Ti on Al's site next to Zr on Al's site in wurtzite AlN (P63mc) (charge 0, spin 1, about Cs symmetry, nucleus: Al with 4 N at 1.88 to 1.91 Å, 3.02 Å from the atom with the most spin, mean of 2 alike) was studied in PBEsol on HSE06 geometries (remark: the ground state is unsure), where its ²⁷Al quadrupolar coupling constant equals -1.96 MHz and its net spin within the atom's Voronoi cell equals 0.004 electrons.